Computed values

Randomly placed Sn atoms on Si sites in CoSi2 in Fm-3m (2.9 per 100 lattice sites, or 4% of the Si sites) was studied in LDA on PBEsol geometries, where its density of states at the Fermi level equals 0.33 states/(eV atom).
Within HSE06 on r²SCAN geometries, an O atom (bonded to 2 In and 2 Zn; to 2 In and 3 Zn without the defect; 2.68 Å from the defect) at interstitial H (charge -1; as a hydroxyl; nearest metals Zn at 2.4 Å, Zn at 2.5 Å, In at 2.9 Å, Zn at 3.0 Å and In at 3.1 Å) in amorphous oxide of In and Zn in the atomic ratio 1:2 (remark: such values missed their lab check; a learned potential made the glass; it may ionize in a larger cell; metals trap two of the electrons, and in HSE06 such forms are almost never as stable as charge +1; includes a lasting rearrangement of the glass) is found to have a quadrupole coupling C_Q of ¹⁷O of 1.29 MHz.
Within rev-vdW-DF2, the reaction CH3OH* → CH3O* + H* on Ru(0001) precovered with 5.9 C2H5 per nm² (1.02 nm² cell) (remark: this method missed its lab check on clean surfaces' barriers) is found to have an activation barrier from the adsorbed reactant of 0.84 eV, a reverse activation barrier from the separately adsorbed products of 1.14 eV and an energy of the transition state relative to the gas-phase reactant of 0.52 eV.
The band of the C-H stretch of CH bonded to two C and Ru (5 modes per cell) at the reacting site before the step O-Ru(C5H5)(CO)2* + H2O → O-Ru(OH)(CO)2* + CpH (earlier: RuCpEt(CO)2 binds at O-H and loses Et as C2H6) on α-cristobalite SiO2(101) with 4.9 single silanols per nm² (1.6 nm² cell) was studied in PBEsol (remark: not checked against measurements), where its infrared intensity (per cell, field normal to the surface) equals 10 km/mol.
Within optB86b-vdW on r²SCAN geometries, interstitial manganese in Ta4N5 in I4/m (remark: not checked against measurements) is found to have a solution energy (against bulk Mn) of 1.62 eV.
Within CCSD(T)//ωB97X-D3(BJ), the gas-phase dissociative ionization e⁻ + Ni(NMe2)2 → Ni(NMe2) + NMe2⁺ (rearranged) + 2 e⁻ (remark: not checked against measurements; a ground state's spin is unsure; spin-contaminated) is found to have a thermochemical threshold energy at 0 K of 8.78 eV.
Within PBEsol, Zn at the (114)[1-10] Σ9 STGB of fcc Cu (0.92 solute atoms per nm²) (remark: the same calculation in r2SCAN missed its lab check; a lower structure may exist) is found to have a segregation energy from its most stable site in bulk Cu (negative if bound) (most stable site) of -0.09 eV.
Within LAK on r²SCAN geometries, an O atom (bonded to 3 In and 1 Zn; 3.97 Å from the defect) at interstitial H (charge -1; as H on metal; nearest metals In at 1.9 Å, In at 1.9 Å, In at 2.5 Å, In at 3.1 Å and In at 3.4 Å) in amorphous oxide of In and Zn in the atomic ratio 2:1 (remark: such values missed their lab check; a learned potential made the glass; the structure isn't a minimum in HSE06; usually not the lowest form at this charge; includes a lasting rearrangement of the glass) is found to have a quadrupole coupling C_Q of ¹⁷O of -2.33 MHz.